| Compound | Space group | Case | Theory | Result |
|---|---|---|---|---|
| Mg2Zn2CdSe4Te | Cm, monoclinic | - | DFT-PBEsol | hole mass (harmonic mean over directions) 0.410 m_e; energy of mixing from Mg2Zn3Se4Te and Mg2Cd3Se4Te in the R3m structure 4.131 meV/atom |
| Fe6CoPt | I4/mmm | Al substituting for Pt, 1 in 4 | DFT-PBEsol | density of states within about 0.4 eV of the Fermi level 0.776 states/eV per atom; spin polarisation near the Fermi level -33.81 %; net spin moment of the cell 70.25 μB; largest spin moment on one atom 2.718 μB |